First-principles data

Compound, Case, Theory, Remark, Initial-state Ga 1s binding-energy shift (relative to its element's mean in the defect-free film) [eV], Initial-state Ga 1s binding-energy shift (relative to the same atom without the defect) [eV]
a-InGaZnO4 obtained at a quenching rate of 3 K ps⁻¹, "Ga atom (bonded to 4 O; 2.62 Å from the defect) at interstitial H (charge +1; as a hydroxyl; nearest metals Zn at 2.3 Å, Zn at 2.4 Å, Zn at 2.5 Å, Ga at 2.6 Å and In at 2.9 Å)", r2SCAN meta-GGA, "not checked against measurements; a learned potential made the glass; includes a lasting rearrangement of the glass; without the cell's charged background, about 0.2 eV higher per unit of positive charge; with the core hole its sign may differ", 0.08, -0.01